Calculated properties

With PBEsol ΔSCF on r2SCAN+rVV10 geometries, we obtain for an Al atom (in C4H10AlO; bonded to O and C, and to Cl of the surface) of reacted AlMe2(OiPr) (split into C4H10AlClO (with Cl from the slab, with no bond to the surface) and CH3 (on Ge)) on Cl-terminated Si0.5Ge0.5(100)-(2×1) (one Cl per dimer atom) (surface coverage 0.82 nm⁻²) (remark: its lab check passed, but had no case like this; one random arrangement of the alloy; its calibration, in a metal, may not carry over; other products may be lower) a binding energy E_b of the aluminum 2p3/2 level with respect to the vacuum level of the surface without adsorbates (calibrated to one measured line) of 79.46 eV.
With r2SCAN ΔSCF on r2SCAN+rVV10 geometries, we obtain for a surface Al atom (bonded to 5 O, and to Cl of the adsorbate; 0.3 Å below the adsorbate-free surface's top heavy atom) beside intact adsorbed HfCl4 on clean α-Al2O3(1-102) slab (surface coverage 0.82 nm⁻²) (remark: its lab check passed, but had no case like this; its calibration, in a metal, may not carry over) a binding energy E_b of the aluminum 2p3/2 level with respect to the vacuum level of the surface without adsorbates (calibrated to one measured line) of 79.64 eV.
With PBEsol ΔSCF on r2SCAN+rVV10 geometries, we obtain for an Al atom (bonded to 3 C, and to N of the surface) of intact adsorbed AlEt3 on (2×1)-reconstructed Si(100) surface with one Si–NH2 and one Si–H per dimer, all Si–NH2 on the same side of the row (surface coverage 0.85 nm⁻²) (remark: its lab check passed, but had no case like this; its calibration, in a metal, may not carry over) a binding energy E_b of the aluminum 2p3/2 level with respect to the vacuum level of the surface without adsorbates (calibrated to one measured line) of 75.96 eV.
With PBEsol ΔSCF on r2SCAN+rVV10 geometries, we obtain for a surface Al atom (bonded to 7 Al, and to C of the adsorbate; 0.4 Å above the adsorbate-free surface's top heavy atom) beside intact adsorbed CoCp(CO)2 on clean (111) surface of aluminum (surface coverage 0.91 nm⁻²) (remark: its lab check passed, but had no case like this; partly dissociated, with a bond stretched by over 18%) an Al 2p3/2 BE (vs. E_F, one-point calibration to experiment) of 72.72 eV and an Al 2p3/2 binding energy shift relative to the substrate peak of 0.07 eV.
With PBEsol ΔSCF on r2SCAN+rVV10 geometries, we obtain for an Al atom (bonded to 3 C, and to F of the surface) of intact adsorbed AlEt3 on β-Si3N4(0001) slab with 6.0 F and 6.0 NH per nm² on its surface (surface coverage 0.67 nm⁻²) (remark: its lab check passed, but had no case like this; its calibration, in a metal, may not carry over; at best metastable, as a reacted form is lower) a binding energy E_b of the aluminum 2p3/2 level with respect to the vacuum level of the surface without adsorbates (calibrated to one measured line) of 77.59 eV.
With RPBE ΔSCF on r2SCAN+rVV10 geometries, we obtain for an Al atom (bonded to 2 C, and to Si of the surface) of intact adsorbed AlHMe2 on bare NiSi(010), in the setting Pnma, whose b is the shortest axis (coverage 0.89 per nm²) (remark: its lab check passed, but had no case like this; the thin slab distorts; the surface is metastable, as it has a lower form; partly dissociated, with a bond stretched by over 18%; its calibration, in a metal, may not carry over; at best metastable, as a reacted form is lower) an Al 2p3/2 BE (vs. E_F, one-point calibration to experiment) of 72.58 eV.
With r2SCAN ΔSCF on r2SCAN+rVV10 geometries, we obtain for a surface Al atom (bonded to 3 N, and to N of the adsorbate; level with the adsorbate-free surface's top heavy atom) beside intact adsorbed SiH3(NiPr2) on clean (10-10) surface of AlN (surface coverage 1.08 nm⁻²) (remark: its lab check passed, but had no case like this; its calibration, in a metal, may not carry over; at best metastable, as a reacted form is lower) a binding energy E_b of the aluminum 2p3/2 level with respect to the vacuum level of the surface without adsorbates (calibrated to one measured line) of 78.07 eV.
With PBEsol ΔSCF on r2SCAN+rVV10 geometries, we obtain for an Al atom (in C2H6AlO; bonded to O and C, and to 2 O of the surface) of the adsorbed product of the step O-AlEt2* + H2O → O-AlEt(OH)* + C2H6 (earlier: AlEt3 monomer binds at O-H and loses Et as C2H6) on hydroxylated hexagonal La2O3(0001), with 10.0 OH per nm² (coverage 0.83 per nm²) (remark: its lab check passed, but had no case like this; one of several forms of this termination; the surface is metastable, as it has a lower form; its calibration, in a metal, may not carry over; the product may have lower forms; a little less sure, as it converged slowly) a binding energy E_b of the aluminum 2p3/2 level with respect to the vacuum level of the surface without adsorbates (calibrated to one measured line) of 76.80 eV.